Computed values

At the r²SCAN+D4 level, trigonal Cl₂N₃Zr₄ (#164) shows an atomic volume of 15.1 Å³/atom.

At the r²SCAN+rVV10 level, rhombohedral Sb₄SeTe₅ (#166) shows a magnetization M of 0.00 μB per atom.

According to r²SCAN, monoclinic MnP₅Si (#12) has a formation energy per atom of -0.27 eV per atom.

According to r²SCAN+rVV10, BaXeF8 (P422) has an atomic volume of 14.5 Å³/atom.

At the HSE06 level, orthorhombic CrVO4 (Cmcm) (temperature: 300) shows a four-phonon scattering fraction for heat-carrying phonons at 300 K (BTE, HSE06) of 3.3 % and a phonon MFP at 50% of cumulative κL at 300 K from the HSE06 Boltzmann transport equation of 76.3 nm.

At the r²SCAN level, BaAg2SiTe4 (I-42m) shows a magnetization M of 0.00 μB per atom.

At the r²SCAN level, tetragonal Ag₅Al₂Ni (#123) shows an atomic volume of 15.6 Å³/atom.

At the r²SCAN+rVV10 level, orthorhombic MoS₂Te₂W (#31) shows a density of 7.35 g/cm^3, a crystal binding energy relative to isolated atoms of 4.79 eV per atom and a DOS(EF) of 0.379 per eV per atom.

At the HSE06 level, CdSnGeAsP (P1) shows a magnetization M of 0.00 μB per atom.

According to HSE06, rhombohedral Al4C3 (R-3m) has a formation energy per atom of -0.18 eV per atom. When it is measured, the formation enthalpy is -50 kcal/mol.

At the r²SCAN level, the cubic O₇Pd₂Y₂(110) surface (#227) shows an ionisation energy of 3.76 eV.

According to r²SCAN+rVV10, orthorhombic GaNaSb₄ (#62) has a magnetization M of 0.00 μB per atom.